Formula & Symmetry & Case & Theory & Work function [eV] & lab value \\
\hline
HfZn (11-20) & R-3m & - & r²SCAN & 4.38 & - \\
Sc2Zr3CoNi4Sn5 & C2 & (10-1) surface & r²SCAN & 3.83 & - \\
ZrCo2Si2 (105) & I4/mmm & treated as non-magnetic & r²SCAN & 4.14 & - \\
Ta2V3S8 (010) & C2/m & - & r²SCAN & 5.09 & - \\
La6NiCu2Ge3 (001) & P2_1/m & - & r²SCAN & 2.56 & - \\
Sc5Os4Ga (110) & Cmmm & - & r²SCAN & 3.82 & - \\
Mo2C & Pnnm & (111) surface & r²SCAN & 4.81 & Mo2C (phase not stated): work function = 4.74 eV \\
NiCu2AgAuAl2 (110) & P4/nmm & treated as non-magnetic & r²SCAN & 4.70 & - \\
Sc6InGa (11-22) & P-6m2 & - & r²SCAN & 3.05 & - \\
Pd5Au4In & Cmmm & (010) surface & r²SCAN & 5.23 & - \\
ZrReN3 (130) & Cmcm & - & r²SCAN & 3.37 & - \\
SmPt3Ge (100) & P4/nmm & - & r²SCAN & 4.24 & - \\
YTaN2 & Pnma & (110) surface & r²SCAN & 3.13 & - \\
BaPt4Cu (11-20) & P-6m2 & - & r²SCAN & 4.06 & - \\
La2NiP (111) & Cmcm & treated as non-magnetic & LDA & 3.25 & - \\
AlTa3N4 (10-12) & P6_3/mmc & - & r²SCAN & 4.98 & - \\